Formula & Symmetry & System & Functional & Remark & Result \\
\hline
tetragonal MnFe(110) & P4/mmm, tetragonal & 5.1-Å-thick slab & DFT (LDA) & doubtful & density of electronic states g(E) within roughly 0.2 eV on either side of the Fermi level 2.308 states/eV per atom \\
trigonal Y$_3$C$_2$Br & P$\bar{3}$m1, trigonal & - & DFT (LDA) & - & bulk modulus B 96 GPa \\